Computed values

compound & space group & system & theory & remark & result \\
\hline
BiSnTi$_4$N$_2$ & P$\bar{6}$m2, hexagonal & neutral vacant N site (VN), 32-atom cell & PBEsol+DMFT & - & highest long-lived on-site d-electron moment in the paramagnetic (PM) phase 0.243 μB; largest instantaneous d-shell magnetic moment 1.611 μB \\
Fe$_2$P$_2$O$_7$(010) slab & P2$_1$/c, monoclinic & 4.9 Å film & PBEsol+DMFT & - & highest long-lived on-site d-electron moment in the paramagnetic (PM) phase 3.897 μB; largest instantaneous d-shell magnetic moment 3.910 μB \\
Fe2CoGaC & P2/m & Zn substituting for Ga, 1 in 6 & PBEsol+DMFT & - & highest long-lived on-site d-electron moment in the paramagnetic (PM) phase 1.049 μB; largest instantaneous d-shell magnetic moment 1.977 μB \\
PtCoSe$_4$ & C2/m, monoclinic & 2D sheet, 1 layer & PBEsol+DMFT & - & highest long-lived on-site d-electron moment in the paramagnetic (PM) phase 0.184 μB; largest instantaneous d-shell magnetic moment 1.334 μB; quasiparticle mass enhancement 1.144 \\
NiNb$_3$Ta$_2$ & R$\bar{3}$m, rhombohedral & - & PBEsol+DMFT & - & highest long-lived on-site d-electron moment in the paramagnetic (PM) phase 0.120 μB; largest instantaneous d-shell magnetic moment 1.733 μB; quasiparticle mass enhancement 1.112 \\
Ni$_3$PdSr$_2$As$_4$ & P$\bar{4}$m2, tetragonal & - & PBEsol+DMFT & - & highest long-lived on-site d-electron moment in the paramagnetic (PM) phase 0.192 μB; largest instantaneous d-shell magnetic moment 1.002 μB \\
Pt$_3$PdLa$_4$P$_2$As$_2$O$_4$ & Fmm2, orthorhombic & - & PBEsol+DMFT & - & highest long-lived on-site d-electron moment in the paramagnetic (PM) phase 0.029 μB; largest instantaneous d-shell magnetic moment 0.757 μB; quasiparticle mass enhancement 1.004 \\
L12 CrPt3 & Pm-3m & Ru substituting for Cr, 1 in 8 & PBEsol+DMFT & - & highest long-lived on-site d-electron moment in the paramagnetic (PM) phase 3.664 μB; largest instantaneous d-shell magnetic moment 3.873 μB \\
GaZnCo$_2$Ir$_2$Ti$_2$ & P$\bar{4}$m2, tetragonal & W dopant on a Ti site (WTi) (site 2 of 2), 1 in 8 & PBEsol+DMFT & - & highest long-lived on-site d-electron moment in the paramagnetic (PM) phase 0.679 μB; largest instantaneous d-shell magnetic moment 1.562 μB \\
FeTa$_3$S$_6$ & P6$_3$22, hexagonal & - & PBEsol+DMFT & - & highest long-lived on-site d-electron moment in the paramagnetic (PM) phase 0.511 μB; largest instantaneous d-shell magnetic moment 1.576 μB \\
CrSbSe(001) slab & P2$_1$3, cubic & 6.3 Å film & PBEsol+DMFT & - & highest long-lived on-site d-electron moment in the paramagnetic (PM) phase 3.650 μB; largest instantaneous d-shell magnetic moment 3.848 μB \\
Ti$_2$Ba$_2$O$_5$ & P4/mmm, tetragonal & - & PBEsol+DMFT & - & highest long-lived on-site d-electron moment in the paramagnetic (PM) phase 0.231 μB; largest instantaneous d-shell magnetic moment 1.312 μB \\
Ca3ZnMnO6 & R-3c & Mg substituting for Zn, 1 in 4 & PBEsol+DMFT & not the ground state & highest long-lived on-site d-electron moment in the paramagnetic (PM) phase 2.945 μB; largest instantaneous d-shell magnetic moment 3.149 μB \\
TiIrCo4 & F-43m & - & PBEsol+DMFT & - & highest long-lived on-site d-electron moment in the paramagnetic (PM) phase 0.657 μB; largest instantaneous d-shell magnetic moment 1.604 μB; quasiparticle mass enhancement 1.870 \\
Al$_5$Mn$_2$Sc(100) slab & I4/mmm, tetragonal & 5.9 Å film & PBEsol+DMFT & - & highest long-lived on-site d-electron moment in the paramagnetic (PM) phase 3.467 μB; largest instantaneous d-shell magnetic moment 3.614 μB \\
Al$_4$CO$_4$ & Cmc2$_1$, orthorhombic & Nb dopant on an Al site (NbAl) (site 3 of 3), 6.25% Nb & PBEsol+DMFT & - & highest long-lived on-site d-electron moment in the paramagnetic (PM) phase 1.766 μB; largest instantaneous d-shell magnetic moment 2.139 μB \\